Calculated properties

Calculations on a 2D sheet of TiSeTe with MACE-MPA-0 (machine-learned potential) yield an enthalpy of formation of -0.84 eV per atom.
Calculations on MgAl₂ intermetallic (Cmcm, no. 63) with PET-OMat-S (machine-learned potential) yield an enthalpy of formation of 0.02 eV per atom.
Calculations on indium gallium telluride (InGaTe₂) (P4/mmm, no. 123) with r2SCAN+D3(BJ) yield an enthalpy of formation of -0.30 eV per atom.
Calculations on lanthanum gallium nitride (La₄Ga₂N₅) (C2/m, no. 12) with r2SCAN+D4 (remark: doubtful: it includes the strain energy of another functional's geometry) yield an enthalpy of formation of -1.22 eV per atom.
Calculations on magnesium aluminum boride (MgAl₃B₈) (C2/m, no. 12) with optB88-vdW (remark: doubtful: it includes the strain energy of another functional's geometry) yield an enthalpy of formation of -0.11 eV per atom.
Calculations on tungsten molybdenum selenide (WMoSe₄) (P6̄m2, no. 187) with SCAN (remark: doubtful: it includes the strain energy of another functional's geometry) yield an enthalpy of formation of -0.57 eV per atom.
With DFT-PBE, we obtain for hafnium tungsten cobalt silicide (HfWCo₂Si₂) (Pmc2₁, no. 26) an enthalpy of formation of -0.65 eV per atom.
With DFT-PBE, we obtain for lithium molybdenum oxide (Li₆MoO₆) (R3̄, no. 148) an enthalpy of formation of -2.04 eV per atom.